Calculated properties

1. isolated slab with 2 metal-atom layers built from bulk P42/nmc HfO2 in the (001) orientation, orientation given in the axes of a 3.6 × 3.6 × 5.2 Å cell, both faces clean, constrained to its original symmetry: HSE06 on r²SCAN+rVV10 geometries (remark: this method missed its lab check; keeps its phase only while its symmetry is held; the k-mesh can miss a band edge) average bulk-referenced IP of the two surfaces 8.37 eV
2. vacuum-separated ZrO2 (011) slab containing 4 cation planes and constructed from the non-centrosymmetric orthorhombic structure (space group Pca2_1), bulk polarization along c, pristine surfaces, named by the polarization of the unrelaxed slab: one-shot HSE06 on r²SCAN+rVV10 orbitals and geometries (remark: not checked against measurements; the film left that phase as it relaxed, and what it became depends on the search; the k-mesh can miss a band edge) IE (positive polar face) 7.07 eV, E_vac − E_VBM at the negative polar surface 7.07 eV, electron affinity (EA) on the face with positive polarisation charge 1.79 eV, electron affinity (EA) on the face with negative polarisation charge 1.79 eV, calculated electronic band gap (counting any surface states) 5.28 eV